First-principles data

formula	space group	theory	real permittivity ε′ at 633 nm	ε″(633 nm)
rhombohedral CaRh2PdGa4	R-3m, No. 166	r2SCAN meta-GGA	-7.8	15
tetragonal SmNiSb2	P4/nmm, No. 129	r2SCAN meta-GGA	-0.88	9.9
monoclinic Nb2PdSi2	C2/m, No. 12	r2SCAN meta-GGA	3.5	22
tetragonal NiIr2InB	P4/mmm, No. 123	r2SCAN meta-GGA	3.3	18
tetragonal Mg2Rh4AlGe	P4/mmm, No. 123	r2SCAN meta-GGA	0.06	19
rhombohedral Sc4Rh2Ir	R-3m, No. 166	r2SCAN meta-GGA	-5.8	17
monoclinic Y2RuGa2	C2/m, No. 12	r2SCAN meta-GGA	-2.3	16
monoclinic Ir4Sn3Si	Pm, No. 6	r2SCAN meta-GGA	-2.4	17